MoSe$_{2}$ (2H polytype, P63/mmc) containing 6.7×10²⁰ I atoms per cm³ on 2.08% of its Se lattice sites, bulk layered host at its undoped r2SCAN+rVV10 lattice constants, regularly spaced neutral dopants, without spin-orbit effects; HSE06 on r²SCAN+rVV10 geometries (remark: not checked against measurements; its carriers are neither clearly free nor bound; the conduction band edge is ill-defined); shift on doping of the lowest level into which the conduction band edge splits (majority spin) -0.367 eV; spectral weight of the lowest level into which the conduction band edge splits (majority spin) 25 %; shift on doping of the second-lowest level into which the conduction band edge splits (majority spin) -0.011 eV; spectral weight of the second-lowest level into which the conduction band edge splits (majority spin) 67 %
Ni substituting for Cu at the (211) twin boundary of θ-CuAl$_{2}$, boundary loaded with 1.36 solute atoms per nm²; DFT (r2SCAN) (remark: not checked against measurements; may include another fault beside the boundary); segregation energy from the same sort of site in bulk CuAl2 (negative if bound) (most stable site) -0.18 eV
the gas-phase dissociative electron attachment e⁻ + Nb(NtBu)Br → Nb(NtBu)⁻ + Br; CCSD(T)//ωB97X-D3(BJ) (remark: not checked against measurements; some of this molecule's thresholds have a large triples correction; spin-contaminated); thermochemical threshold energy at 0 K 3.07 eV
(101)-oriented alpha-cristobalite SiO$_{2}$ with 4.9 Q3 Si-OH surface sites per nm², band of the O-H stretch of hydrogen-bonded OH bonded to Si (the higher in wavenumber of 2 such; one mode per cell) at the reacting site after the step O-MoCl4* + H2O → O-MoCl3(OH)* + HCl (earlier: MoCl5 binds at O-H and loses Cl as HCl), cell area 1.6 nm²; DFT-PBEsol (remark: the product may have lower forms); mean length of the stretching bonds 0.988 Å
isolated slab of 12 cation layers cut parallel to the (010) plane of β-Ga$_{2}$O$_{3}$ (space group C2/m), hkl relative to a 12.2 Å × 3.0 Å × 5.8 Å cell, unpassivated; r²SCAN on r²SCAN+rVV10 geometries (remark: not checked against measurements); surface energy (mean of both faces) 1.5 J/m2; energy relative to the bulk β (C2/m) phase 274.5 meV per cation; magnitude of the difference between its faces' vacuum levels 0.00 eV
the gas-phase ligand exchange TiHF3 + AlH3 → TiH2F2 + AlH2F; CCSD(T)//ωB97X-D3(BJ) (remark: not checked against measurements); reaction enthalpy at 298 K 26.5 kJ/mol
the gas-phase dissociation AlCl3(py) → AlCl3 + pyridine, py: pyridine; CCSD(T)//ωB97X-D3(BJ) (remark: not checked against measurements); bond dissociation energy at 0 K 1.77 eV
Ga-Zn-O in the amorphous phase (Ga:Zn at. ratio 5:1), Ga atom (neighbours O at 1.86, 1.95, 1.98 and 2.25 Å; H at 1.55 Å; nearest metal Ga at 3.02 Å; 1.55 Å from the defect) at an O vacancy holding one H (charge -1; as H on metal; the missing O was bonded to 3 Ga; nearest metals Ga at 1.9 Å, Ga at 2.0 Å, Ga at 2.5 Å, Ga at 2.9 Å and Zn at 3.0 Å); r²SCAN ΔSCF (remark: not checked against measurements; a learned potential made the glass; metals trap two of the electrons; includes a lasting rearrangement of the glass; without the cell's charged background, about 0.2 eV higher per unit of positive charge); core-level Ga 2p binding-energy shift (relative to its element's mean in the defect-free film) -0.18 eV
RuSi (ruthenium monosilicide) [Pm$\bar{3}$m, cubic], Al diffusing by the vacancy mechanism, replacing ruthenium, with a ruthenium-site vacancy as its partner; optB86b-vdW on r²SCAN geometries (remark: not checked against measurements; an upper bound; activation energies built on it missed their lab check); migration barrier (in all three dimensions) 3.60 eV; top of the highest hop in which the guest moves (above the lowest guest-vacancy pair) 1.19 eV
a shorted capacitor of polar (Pca21) Hf0.5Zr0.5O2 (001) between Mo(110) electrodes, 8 cation planes thick, ordered alloy, bcc Mo strained to fit the film, abrupt single-domain model, polarization counted from cubic fluorite, polarized from bottom to top, with one added H atom in the bottom electrode, one per 79 Å², neutral cell, planes counted from the interface that the polarization points away from; r²SCAN+rVV10 (remark: not checked against measurements); defect-induced band shift relative to the Fermi level in cation plane 1 0.00 eV; defect-induced band shift relative to the Fermi level in cation plane 2 0.02 eV; defect-induced band shift relative to the Fermi level in cation plane 3 0.02 eV; defect-induced band shift relative to the Fermi level in cation plane 4 0.02 eV; defect-induced band shift relative to the Fermi level in cation plane 5 0.02 eV; defect-induced band shift relative to the Fermi level in cation plane 6 0.02 eV
wurtzite aluminum nitride, Ga substitutional on Al adjacent to a S substitutional on N, charge 0, spin 1/2, about Cs symmetry, nucleus: N with 4 Al at 1.86 to 1.90 Å, 3.21 Å from the atom with the most spin; hybrid DFT (HSE06); principal ¹⁴N hyperfine value (smallest in size) 21.5 MHz; principal ¹⁴N hyperfine value (middle in size) 21.6 MHz; principal ¹⁴N hyperfine value (largest in size) 26.5 MHz; core-polarization part of the isotropic ¹⁴N hyperfine coupling -1.10 MHz
reaction Ru(C2H5)Cp(CO)2* + H* → RuCp(CO)2* + C2H6* on Ru(10-11); optB88-vdW//rev-vdW-DF2 (remark: the same calculation in rev-vdW-DF2 missed its lab check; the barrier may be far too high, as the path may not begin at the reactant's lowest pose); activation barrier from the separately adsorbed reactants 1.63 eV